Formula & Case & Theory & Remark & Result \\
\hline
initially bare monoclinic HfO2(-111), then modified (added HCl: 0.8 per nm²) & recoil ejection of Cl from the surface, kick along the outward normal to the Cl atom, which has 3 Cl-Hf bonds to the surface and is outermost, 1.31 nm² cell at 0 K, one trajectory after a recoil of 6.194 eV & r2SCAN molecular dynamics & - & restoring force F acting on the recoiling Cl atom at 8.8 fs 1.68 eV/Å; restoring force F acting on the recoiling Cl atom at 19.3 fs 1.63 eV/Å; restoring force F acting on the recoiling Cl atom at 29.8 fs 1.27 eV/Å; restoring force F acting on the recoiling Cl atom at 40.3 fs 0.97 eV/Å; restoring force F acting on the recoiling Cl atom at 52.3 fs 0.75 eV/Å \\
initially bare Cu(110), then modified (added Cl: 11.2 per nm²) & recoil ejection of Cl from the surface, kick along the outward normal to the Cl atom, which has 2 Cl-Cu bonds to the surface and is outermost, 0.72 nm² cell at 0 K, one trajectory after a recoil of 4.817 eV & r2SCAN molecular dynamics & - & restoring force F acting on the recoiling Cl atom at 103.72 fs 0.28 eV/Å \\
bare amorphous InGaZnO$_4$ plus 1.7 HCl/nm² & recoil ejection of Cl from the surface, PKA: Cl with 1 Cl–Ga bond to the surface, depth from topmost atom: 0.61 Å, E$_{PKA}$ = 5.158 eV, direction: outward normal, cell: 1.16 nm², temperature: 0 K, one trajectory & r2SCAN molecular dynamics & a learned potential made the glass & restoring force F acting on the recoiling Cl atom at 10.3 fs 2.34 eV/Å; restoring force F acting on the recoiling Cl atom at 20.8 fs 2.16 eV/Å; restoring force F acting on the recoiling Cl atom at 34.3 fs 1.64 eV/Å; restoring force F acting on the recoiling Cl atom at 50.8 fs 1.19 eV/Å; restoring force F acting on the recoiling Cl atom at 68.8 fs 0.65 eV/Å; restoring force F acting on the recoiling Cl atom at 91.3 fs 0.38 eV/Å \\